Calculated properties

Formula, Space group, System, Functional, Remark, Result
niobium tin sulfide NbSn2S6, R-3, -, PBEsol+DMFT, -, largest paramagnetic-state d-shell local moment at long times 0.196 Bohr magnetons; maximum equal-time d-shell moment 1.659 Bohr magnetons; ratio of the quasiparticle effective mass to the band mass 1.125
nickel silicide NiSi, I4_1/amd, -, PBEsol+DMFT, -, largest paramagnetic-state d-shell local moment at long times 0.039 Bohr magnetons; maximum equal-time d-shell moment 0.969 Bohr magnetons; ratio of the quasiparticle effective mass to the band mass 1.150
intermetallic Fe2MnPd, Cmmm, -, PBEsol+DMFT, not the ground state, largest paramagnetic-state d-shell local moment at long times 3.197 Bohr magnetons; maximum equal-time d-shell moment 3.454 Bohr magnetons
intermetallic RuAl2, I4/mmm, -, PBEsol+DMFT, -, largest paramagnetic-state d-shell local moment at long times 0.073 Bohr magnetons; maximum equal-time d-shell moment 1.383 Bohr magnetons; ratio of the quasiparticle effective mass to the band mass 1.093
rutile MoO2, P42/mnm, -, PBEsol+DMFT, -, largest paramagnetic-state d-shell local moment at long times 1.629 Bohr magnetons; maximum equal-time d-shell moment 2.120 Bohr magnetons
barium rhodium silicide BaRh2Si, R-3m, -, PBEsol+DMFT, -, largest paramagnetic-state d-shell local moment at long times 0.022 Bohr magnetons; maximum equal-time d-shell moment 1.081 Bohr magnetons; ratio of the quasiparticle effective mass to the band mass 1.073
intermetallic Fe4Ir, I4/m, uniaxially strained by +2% along [110], PBEsol+DMFT, -, largest paramagnetic-state d-shell local moment at long times 2.221 Bohr magnetons; maximum equal-time d-shell moment 2.586 Bohr magnetons
NbWS4, P2/m, -, PBEsol+DMFT, -, largest paramagnetic-state d-shell local moment at long times 0.084 Bohr magnetons; maximum equal-time d-shell moment 1.677 Bohr magnetons; ratio of the quasiparticle effective mass to the band mass 1.045
calcium iron silicide CaFe2Si2, I4/mmm, -, PBEsol+DMFT, -, largest paramagnetic-state d-shell local moment at long times 1.167 Bohr magnetons; maximum equal-time d-shell moment 2.019 Bohr magnetons; ratio of the quasiparticle effective mass to the band mass 2.582
titanium palladium phosphide TiPd5P, P4/mmm, -, PBEsol+DMFT, -, largest paramagnetic-state d-shell local moment at long times 0.253 Bohr magnetons; maximum equal-time d-shell moment 1.594 Bohr magnetons; ratio of the quasiparticle effective mass to the band mass 1.177
intermetallic FePb, Cmmm, -, PBEsol+DMFT, -, largest paramagnetic-state d-shell local moment at long times 2.111 Bohr magnetons; maximum equal-time d-shell moment 2.485 Bohr magnetons
intermetallic Mg2NiAg, P4/mmm, -, PBEsol+DMFT, -, largest paramagnetic-state d-shell local moment at long times 0.080 Bohr magnetons; maximum equal-time d-shell moment 0.856 Bohr magnetons; ratio of the quasiparticle effective mass to the band mass 1.173
intermetallic GdFe2, F-43m, -, PBEsol+DMFT, -, largest paramagnetic-state d-shell local moment at long times 1.183 Bohr magnetons; maximum equal-time d-shell moment 2.105 Bohr magnetons; ratio of the quasiparticle effective mass to the band mass 2.593
intermetallic Ru2Cu2Co, Immm, in the unit cell of Ru2Rh2Co, PBEsol+DMFT, -, largest paramagnetic-state d-shell local moment at long times 0.715 Bohr magnetons; maximum equal-time d-shell moment 1.636 Bohr magnetons; ratio of the quasiparticle effective mass to the band mass 1.656
nickel tungsten oxide NiWO4, P2/c, "biaxial ε∥ = +1.5%, (010) plane", PBEsol+DMFT, not the ground state, largest paramagnetic-state d-shell local moment at long times 1.859 Bohr magnetons; maximum equal-time d-shell moment 1.901 Bohr magnetons
Ni3Sb, Pm-3m, -, PBEsol+DMFT, -, largest paramagnetic-state d-shell local moment at long times 0.093 Bohr magnetons; maximum equal-time d-shell moment 0.982 Bohr magnetons; ratio of the quasiparticle effective mass to the band mass 1.489